DFT results

compound; symmetry; system; theory; average volume per atom [Å³/atom]
Ti4SnGeAs2Te4; I-42m, #121; at 4.5 GPa; rVV10; 20.4